Simulation summary

At the r²SCAN level, SrCo4B4 in P42/n shows an ω_p of 2.27 eV, a root-mean-square Fermi velocity of 2.59 ×10⁵ m/s, a figure of merit ρ_0λ of 27.7 ×10⁻¹⁶ Ω m², a minimum plasma energy ħω_p of 2.05 eV, a ħω_p (max) of 2.65 eV and a ρλ product along the best axis of 22.4 ×10⁻¹⁶ Ω m². According to r²SCAN, tetragonal intermetallic Ta₂NbAl₂ in P4/mbm has a mean ε2 over 800–2500 nm (interband only, no Drude term) of 33. At the r²SCAN level, cubic intermetallic Co₂₈Ni in I-43m shows a normalized volume derivative of the magnetic moment, (V/M)(dM/dV) of 0.41 and a bulk modulus B of 222 GPa. According to r²SCAN+rVV10, orthorhombic europium mercury tin sulfide EuHgSnS₄ in Ama2 has a compression modulus of 42 GPa.